Q: What does DFT (r2SCAN) give for tetragonal HgCd4Te5 (I-4)?
A: The density is 6.057 g/cm³, the mean distance to the nearest neighbour is 2.839 Å, the lattice constant a is 10.38 Å, the lattice constant c is 6.561 Å and the mean distance from the Cd site to its 4 nearest neighbours is 2.839 Å.